When the (001) surface of EuTe (Fm-3m) (9.6 Å film) is calculated with LDA (remark: doubtful), the DOS within ~0.2 eV of E_F is 0.595 states/eV per atom and the spin polarization ratio near the Fermi energy is 88.41 %. When neutral interstitial H (H_i) in ordered Ga0.5Al0.5P (P-4m2) (supercell size: 32 atoms) is calculated with GGA-PBE, the largest atomic shift in the host crystal is 0.459 angstrom. When the (100) surface of costibite CoSbS (Pmn21) (8.9 Å film) is calculated with r²SCAN, the DOS within ~0.2 eV of E_F is 0.545 states/eV per atom. When the CoCu2 (001) surface (I4/mmm) (t_film = 22.0 Å) is calculated with EAM (force field), the specific surface energy is 1.47 J/m². When ordered Zr0.25Ti0.75O2 (Pm) is calculated with LDA, the lattice constant a is 5.987 angstrom, the b-axis length is 3.752 angstrom, the unit-cell edge length c is 9.121 angstrom and the β (conventional cell) is 90.85 °. When a neutral Ti vacancy (V_Ti) (site 1 of 2) in NbTi3O8 (Cmmm) (pure-element reservoirs, 24-atom supercell) is calculated with SevenNet-l3i5 (machine-learned potential), the formation energy is 9.40 eV. When Li (lithium) (Fm-3m) is calculated with r²SCAN, the DOS within ~0.4 eV of E_F is 0.476 states/eV per atom, the Voigt–Reuss–Hill shear modulus is 5.41 GPa, the Hill-averaged Young's modulus is 14.29 GPa, the elastic stiffness constant C11 is 15.62 GPa, the elastic stiffness constant C12 is 11.93 GPa and the elastic stiffness constant C44 is 10.70 GPa. When Li (bcc, Im-3m) is measured, the shear modulus is 4.24 GPa (298 K). When Li (β (bcc, A2), Im-3m) is measured, the Young's modulus is 11.4 GPa. We ran PET-MAD-S 1.6 (machine-learned potential) on the (11-20) surface plane of SiC2 (silicon dicarbide) (P-3m1) (t_film = 4.4 Å) and found that its specific surface energy is 2.13 J/m².